Formula; Space group; Case; Theory; Remark; Density of states within about 0.4 eV of the Fermi level [states/eV per atom]
La2Cu4AlSn3; C222; Ga substituting for Sn (4-fold site), 1 in 9; r2SCAN; -; 0.390
Ta2PdSe6; No. 12; S atom occupying a Se lattice site (S_{Se}) (site 2 of 3), substitution level 1/18; MS0; -; 0.144
Y3NiGa3Si2; No. 157; -; HSE06; -; 0.366
BaPdRhGe2; No. 119; In atom occupying a Pd lattice site (In_{Pd}), substitution level 1/5; SG4; -; 0.631
WC-type zirconium monotelluride; -; Na atom occupying a Zr lattice site (Na_{Zr}), 4.17% Na-doped; PBEsol; -; 0.379
AgAl6; No. 166; Pb atom occupying an Ag lattice site (Pb_{Ag}), substitution level 1/4; r2SCAN+SOC; -; 0.335
Ba2Ga3Al4Ge; No. 115; Cu atom occupying a Ge lattice site (Cu_{Ge}), substitution level 1/4; HSE06; -; 0.223
La2Pd3TiGe4; No. 21; Pt atom occupying a Pd lattice site (Pt_{Pd}) (5-fold site), substitution level 1/9; r2SCAN; -; 0.455
Pt5Pd3; R-3m; neutral Pt vacancy (site 1 of 3), 32-atom cell; rVV10; -; 1.602
Sn3Ge5; No. 8; -; r2SCAN; -; 0.070
YIr2GaSi; No. 129; Lu atom occupying an Y lattice site (Lu_{Y}), substitution level 1/8; PBEsol; -; 0.459
HfSnS2Te2; No. 8; neutral Sn vacancy (V_{Sn}) (next to 4 S and 2 Te), calculated in a cell of 36 atoms; PBEsol; doubtful: a reported test of magnetic order or of stability may not show what is said of it; 0.246
TaNbMoRh; No. 216; neutral Rh-on-Nb antisite defect (Rh_{Nb}), calculated in a cell of 32 atoms; HSE06; -; 0.571
SrCaCuGe2Si; No. 69; -; r2SCAN; -; 0.208
purple plague (AuAl2); Fm-3m; Ta substituting for Al, 1 in 32; BEEF-vdW; doubtful; 0.340
Sc2HfZn6; No. 191; -; r2SCAN+SOC; -; 0.611